Simulation summary

DFT-r2SCAN gives cubic Rh2CoSe4 [Fd-3m, No. 227] a net magnetic moment μ of 0.00 Bohr magnetons per atom. r2SCAN+rVV10 gives tetragonal MgCs9As8Cl7 [P-42m, No. 111] an E_f of -1.36 eV/atom. DFT-r2SCAN gives monoclinic Ni4Co2B [P2/c, No. 13] an E_f of -0.07 eV/atom. DFT-r2SCAN gives orthorhombic ZnSr4O5 [Pca2_1, No. 29] a calculated lowest direct bandgap of 2.57 eV. DFT-r2SCAN gives Zr2TaB2 [P4/mbm] (no spin) an E_f of -0.52 eV/atom. DFT-r2SCAN predicts that a (010)-oriented surface of monoclinic Al4Be15O21 [Cm, No. 8] has an ionization energy of 7.04 eV. DFT-r2SCAN predicts that tetragonal Ni4Mn [I4/m, No. 87] has a mass density of 8.66 g/cm^3, an energy above the lowest-energy combination of other phases of 54 meV per atom, a cohesive energy of the solid of 4.48 eV/atom and a total density of states (TDOS) at EF of 0.73 per eV per atom. DFT-r2SCAN predicts that monoclinic RhSi3 [C2/c, No. 15] has a mass density of 5.44 g/cm^3, a cohesive energy of the solid of 5.09 eV/atom and a total density of states (TDOS) at EF of 0.327 per eV per atom. DFT-HSE06 gives monoclinic vanadium fluorophosphate [C2/c, No. 15] a volume of 11.7 Å3/atom. DFT-r2SCAN gives monoclinic Ta3Te [P2_1/m, No. 11] an E_f of -0.14 eV/atom. DFT-r2SCAN predicts that tetragonal InCuO [I4/mmm, No. 139] has a volume of 16.2 Å3/atom. DFT-r2SCAN predicts that Mg2Al4ZrSiN8 [P1] has a bulk modulus B of 182 GPa. DFT-r2SCAN predicts that monoclinic In2CoTe4 [Cm, No. 8] has a G of 15 GPa and a Young's modulus of elasticity of 39 GPa. r2SCAN+U gives tetragonal V3Na5F14 [P4/mnc, No. 128] a mass density of 3.23 g/cm^3 and an energy above the lowest-energy combination of other phases of 10 meV per atom. DFT-r2SCAN predicts that orthorhombic HfLa2O5 [Cmc2_1, No. 36] has a volume of 14.3 Å3/atom. DFT-r2SCAN gives a (310)-oriented surface of tetragonal ZnPa2Si2 [P4/mbm, No. 127] a surface energy σ of 1.42 J/m2. DFT-r2SCAN gives orthorhombic Y5Ge [Pnma, No. 62] a mass density of 4.66 g/cm^3, a cohesive energy of the solid of 4.43 eV/atom and a total density of states (TDOS) at EF of 0.702 per eV per atom. DFT-r2SCAN predicts that a (111)-oriented surface of cubic Cu4MgSc [F-43m, No. 216] has a surface energy σ of 1.62 J/m2. r2SCAN+rVV10 predicts that MgZr2SnO6 [P21/m] has an E_f of -3.13 eV/atom. DFT-r2SCAN predicts that orthorhombic GaFeB [Cmmm, No. 65] has a calculated energy band gap of 0.00 eV. r2SCAN+rVV10 predicts that orthorhombic InMn2Cd2BiTe4 [Imm2, No. 44] has a bulk modulus B of 41 GPa. DFT-HSE06 gives AcInSeS [I-4m2] a calculated lowest direct bandgap of 0.93 eV. r2SCAN+rVV10 gives the (10-1) surface of Cs10CrAs14O4I2 [P1] (no spin) (remark: perhaps lowered by a distortion) a surface energy σ of 0.22 J/m2. DFT-r2SCAN predicts that a (021)-oriented surface of monoclinic aluminium phosphate [P2, No. 3] (remark: may be polar) has a surface energy σ of 1.01 J/m2. DFT-HSE06 predicts that orthorhombic Be2PN3 [Cmc2_1, No. 36] has a volume of 7.8 Å3/atom. r2SCAN+U gives FeMoF6 [Imma] an E(lowest collinear) − E(spin spiral) of 2.2 meV per magnetic atom, a spin-spiral rotation angle per unit length of 255 ° per nm, a spin-spiral period of 14 Å and a deviation from collinearity of the nearest mutually rotated spins in the spin spiral of 85 deg. r2SCAN+U predicts that SrFe2O3(O2) [P2/c] has a mass density of 4.91 g/cm^3 and an energy above the lowest-energy combination of other phases of 66 meV per atom. r2SCAN+U predicts that orthorhombic TiCuO2 [Pmma, No. 51] has a mass density of 5.13 g/cm^3, an energy above the lowest-energy combination of other phases of 48 meV per atom and a total density of states (TDOS) at EF of 0.10 per eV per atom. r2SCAN+rVV10 gives triclinic WTiLa2S6 [P-1, No. 2] a volume of 20.9 Å3/atom. DFT (LDA) predicts that TiV4W3 [P-4m2] has a mass density of 11.95 g/cm^3, an energy above the lowest-energy combination of other phases of 44 meV per atom and a total density of states (TDOS) at EF of 1.30 per eV per atom. r2SCAN+U+rVV10 gives orthorhombic copper metasilicate [Pnma, No. 62] a bulk modulus B of 169 GPa. DFT-r2SCAN predicts that monoclinic TaInO2 [Pm, No. 6] has a mass density of 7.91 g/cm^3, an energy above the lowest-energy combination of other phases of 59 meV per atom, a cohesive energy of the solid of 6.12 eV/atom and a total density of states (TDOS) at EF of 0.16 per eV per atom.